{"formula": "omega-phase titanium", "case": "substitutional Si dopant (11-fold site), 1 in 36", "xc": "r²SCAN", "substitution energy [eV]": -1.12}
{"formula": "cesium lead indium chloride (CsPbInCl₆)", "sg": "P312", "case": "Sn incorporated on the Pb sublattice, 1 in 6", "xc": "r²SCAN", "remark": "doubtful: it includes the strain energy of another functional's geometry", "substitution energy [eV]": 0.82}
{"formula": "potassium sodium zinc selenide (KNaZnSe₂)", "case": "film with its surfaces parallel to the (001) planes, about 8 Å thick (on the ordered crystal's own axes), with Te for the outermost Se", "xc": "HISS", "conduction band minimum below the vacuum level [eV]": 2.45}
{"formula": "Ca-Ag-Al compound Ca₃Ag₂Al₉", "sg": "C2/m", "case": "Sn incorporated on the Al sublattice (8-fold site), 1 in 18", "xc": "PET-MAD-S 1.6 (machine-learned potential)", "substitution energy [eV]": -0.14}
{"formula": "CoPt4Ni2Cu", "sg": "P4mm", "xc": "GGA-PBEsol", "ΔHf [eV atom⁻¹]": -0.10}
{"formula": "Ca-Ga-Al compound Ca₂GaAl₂", "sg": "C2/m", "xc": "PET-OMat-S (machine-learned potential)", "lowest optical-branch frequency at the BZ center (negative for an imaginary mode) [cm-1]": 85.54}
{"formula": "Ru-Ga-Al compound RuGa₂Al₆", "sg": "P31m", "case": "neutral N at an interstitial site, 27-atom cell, from the pure elements", "xc": "HSE", "remark": "doubtful: it includes the strain energy of another functional's geometry", "defect formation energy [eV]": -0.28}
{"formula": "rubidium copper selenide (RbCu₄Se₃)", "sg": "P4/mmm", "case": "Au incorporated on the Cu sublattice, 1 in 16", "xc": "MACE-MPA-0 (machine-learned potential)", "substitution energy [eV]": 0.40}
{"formula": "MnFe6PtNi8", "sg": "I4mm", "xc": "SevenNet-0 (machine-learned potential)", "C44 [GPa]": 70.03, "Poisson's ratio (Voigt–Reuss–Hill average)": 0.357}
{"formula": "calcium zinc arsenide (CaZnAs)", "sg": "C2/m", "case": "(010)-oriented surface, 10.5 Å film", "xc": "r²SCAN+rVV10", "conduction band minimum below the vacuum level [eV]": 2.94}
{"formula": "Ir-Ag-Cu-Al compound IrAg₂CuAl₄", "sg": "P3m1", "xc": "r²SCAN", "cell parameter a [Å]": 4.226, "c-axis lattice parameter [Å]": 8.126}
{"formula": "mercury zinc sulfide (HgZn₂S₃)", "case": "film with its surfaces parallel to the (112̄0) planes, about 8 Å thick (on the ordered crystal's own axes), with Te for the outermost S", "xc": "HSE", "valence band maximum below the vacuum level [eV]": 6.17}